DFT results

We ran r2SCAN+rVV10 on the etch step (*O)3SiF + HF(g) + NH3(g) → (*O)2SiF2 + *OH + NH3(g) (HF breaking the Si-O back bond, with NH3 as the proton's relay) on NH₂-terminated α-cristobalite SiO₂(101) at 4.9 NH₂ nm⁻² (1.63 nm² surface cell) (remark: the surface is metastable, as it has a lower form) and found that its Δμ per cell along the outward normal (final minus initial surface, any gaseous product removed) is -0.20 e Å.

We ran r2SCAN+rVV10 on the etch step *GaF + *NH + HF(g) → *GaF-F + *NH-H (HF splitting its H-F bond over GaF and NH) on F/H-terminated GaN(10-10) (one F per surface Ga, one H per surface N) (0.99 nm² surface cell) and found that its change in surface-normal dipole per cell with products adsorbed vs. the pre-reaction surface (outward positive) is -0.14 e Å.

When the etch step (*Si)(*SiH)2Si(OH) + H2O(g) + NH3(g) → (*SiH)2Si(OH)2 + *SiH + NH3(g) (H2O breaking the Si-Si back bond, with NH3 as the proton's relay) on H-Si(110) surface with each top Si atom singly terminated (1.25 nm² surface cell) is calculated with r2SCAN+rVV10, the Δμ per cell along the outward normal (final minus initial surface, any gaseous product removed) is 0.14 e Å.

We ran r2SCAN+rVV10 on the etch step (*Ge)SiH3 → *GeH + SiH2(g) (SiH2 leaving) on Ge(111), with one H on each top Ge atom (1.25 nm² cell) and found that its Δμ per cell along the outward normal (final minus initial surface, any gaseous product removed) is -0.01 e Å.

When the etch step *Al + *OH + HCl(g) → *Al-Cl + H2O(g) (HCl turning OH into H2O; once the site has reacted with 1 HCl) on clean α-Al₂O₃(1-102) surface (1.22 nm² surface cell) is calculated with r2SCAN+rVV10, the Δμ per cell along the outward normal (final minus initial surface, any gaseous product removed) is -0.25 e Å.

We ran r2SCAN+rVV10 on the etch step Br2(g) → Br (on 1 N and 1 Si) + Br (on 1 Si) (Br2 breaking its Br-Br bond) on bare β-Si₃N₄(0001) slab (1.50 nm² surface cell) (remark: the surface is metastable, as it has a lower form) and found that its change in surface-normal dipole per cell with products adsorbed vs. the pre-reaction surface (outward positive) is 0.04 e Å.

We ran r2SCAN+rVV10 on the reaction N-AlMeCl* + N → N-AlCl(CH2)* + NH (hydrogen abstraction by a radical; following N-H* + AlMe2Cl → N-AlMeCl* + CH4; the grafted Al is bonded to one N and one NH2 of the surface) on AlN(10-10) with NH₂ and H coadsorbed on all surface Al and N sites, respectively (one per site) (0.93 nm² supercell) and found that its Δμz per cell (z outward, surface after the step minus surface before, any gaseous product removed) is -0.11 e Å.

We ran r2SCAN+rVV10 on the etch step (*As)(*Br)GaBr2 → the surface without it + GaBr3(g) (GaBr3 leaving; once the site has reacted with 3 Br2) on bare GaAs(110) (1.35 nm² cell) and found that its Δμ per cell along the outward normal (final minus initial surface, any gaseous product removed) is 0.38 e Å.

We ran r2SCAN+rVV10 on the reaction GeH3(g) + H* → GeH4(g) (abstraction by a radical) at a surface Ge atom next to Si on H-terminated Si(001)-(2×1) (2.36 nm² supercell) and found that its transition-state shift in the cell's outward dipole with respect to the surface before the reaction step is -0.03 e Å, its q_Hirshfeld(reacting H) at the TS is -0.07 e and its Δμz per cell (z outward, surface after the step minus surface before, any gaseous product removed) is -0.01 e Å.

We ran r2SCAN+rVV10 on the reaction O-H* + O-SiH(NMe2)2* → (O)2SiH(NMe2)* + HNMe2 (later ligand exchange; following O-H* + SiH(NMe2)3 → O-SiH(NMe2)2* + HNMe2; the grafted Si is bonded to one O of the surface) on hydroxylated monoclinic HfO2(-111), with 2.3 terminal OH and 2.3 bridging OH per nm² (1.31 nm² cell) (remark: other bonds change too) and found that its transition-state shift in the cell's outward dipole with respect to the surface before the reaction step is 0.09 e Å, its E_HOMO − E_vac of the slab after the reaction step with any gaseous product removed is -6.42 eV, its vacuum-referenced LUMO level of the slab after the step and desorption of any gaseous product is -1.64 eV and its Δμz per cell (z outward, surface after the step minus surface before, any gaseous product removed) is -0.02 e Å.

When the etch step (*C)2(*CF)CF + HF(g) → (*C)(*CF)CF2 + *CH (HF breaking the C-C back bond) on dimer-reconstructed diamond(100)-(2×1) capped with one F per dimer atom (1.01 nm² surface cell) is calculated with r2SCAN+rVV10, the difference in outward supercell dipole between the transition state and the starting surface (TS minus surface) is -0.03 e Å and the change in surface-normal dipole per cell with products adsorbed vs. the pre-reaction surface (outward positive) is 0.08 e Å.